NbNi2 (Immm), +3.6% biaxial strain in the (001) plane by vdW-DF-cx (remark: doubtful: the differences between the cells may be largely numerical noise or rounding; without LO-TO splitting) -> highest optical phonon frequency at Γ 258 1/cm
Zr₂RhGe (zirconium rhodium germanide) (P2₁/m, monoclinic) by SevenNet-0 (machine-learned potential) (remark: without LO-TO splitting) -> highest optical phonon frequency at Γ 219 1/cm
tantalum carbide (TaC) (Cmcm, orthorhombic), on the lattice of TaB by r²SCAN (remark: without LO-TO splitting) -> highest optical phonon frequency at Γ 591 1/cm
MgCd4Se2Te3 (R3m), at 4 GPa by GGA-PBEsol (remark: without LO-TO splitting) -> highest optical phonon frequency at Γ 302 1/cm
D019 SnNi₃, +1.6% biaxial strain in the (10-10) plane by r²SCAN (remark: without LO-TO splitting) -> highest optical phonon frequency at Γ 262 1/cm
ordered In₀.₄Al₀.₆Sb (Imm2, orthorhombic) by PET-MAD-S 1.6 (machine-learned potential) (remark: without LO-TO splitting) -> highest optical phonon frequency at Γ 309 1/cm
NaLiIn2Te4 (I-4) by PET-OMAD-S+D3(BJ) (machine-learned potential) (remark: without LO-TO splitting) -> highest optical phonon frequency at Γ 320 1/cm
KCo₂P₂ (potassium cobalt phosphide) (I4/mmm, tetragonal) by SevenNet-l3i5 (machine-learned potential) (remark: without LO-TO splitting) -> highest optical phonon frequency at Γ 385 1/cm